Formula  Symmetry  Method  Result
BeLiVO4  I-4  DFT-LDA  bulk elastic modulus 65 GPa
Rb3AsSe4  I-43m  DFT (PBEsol)  conduction-band effective mass 0.67 m_e